{"formula": "α-ZrNI", "sg": "Pmmn", "xc": "r2SCAN+D3(BJ)", "directional harmonic mean hole mass ⟨1/mh*⟩⁻¹ [m_0]": 0.406}